Computed values

LDA predicts that substitutional Sc on the Ga site (Sc_Ga) in GaS (R-3m, #166) (1 in 14) (remark: doubtful: it includes the strain energy of another functional's geometry) has a substitution energy of -1.22 eV.